Within r²SCAN, MnNiSbAs (space group No. 156) is found to have a charge-current spin polarization Pj (majority spin positive) of 0.0 %, a smallest unscreened plasma frequency for any polarisation direction of 3.42 eV, a largest principal value of the plasma frequency tensor of 4.35 eV, a ρ0λ of 15.5 10⁻¹⁶ Ω m², a ρ0λ along the optimal transport axis of 14.0 10⁻¹⁶ Ω m² and a resistivity × electron MFP, worst axis of 20.1 10⁻¹⁶ Ω m². Within r2SCAN+rVV10, Sr3Ge2N2 (space group No. 11) is found to have a charge-current spin polarization Pj (majority spin positive) of 0.0 %, a Fermi velocity (RMS average) of 5.46 10⁵ m/s, a smallest unscreened plasma frequency for any polarisation direction of 0.51 eV, a ρ0λ of 50.4 10⁻¹⁶ Ω m², a ρ0λ along the optimal transport axis of 17.5 10⁻¹⁶ Ω m² and a largest principal plasma frequency of 3.91 eV. LiZn2 (space group No. 194) was studied in r2SCAN+rVV10, where its charge-current spin polarization Pj (majority spin positive) equals 0.0 %, its Fermi velocity (RMS average) equals 11.42 10⁵ m/s, its smallest unscreened plasma frequency for any polarisation direction equals 6.62 eV, its ρ0λ equals 8.8 10⁻¹⁶ Ω m², its ρ0λ along the optimal transport axis equals 7.5 10⁻¹⁶ Ω m² and its resistivity × electron MFP, worst axis equals 13.0 10⁻¹⁶ Ω m². Within GGA-PBE, Nb2BP (space group No. 194) is found to have a charge-current spin polarization Pj (majority spin positive) of 0.0 % and a plasma frequency anisotropy (ωp,max − ωp,min) of 1.28 eV.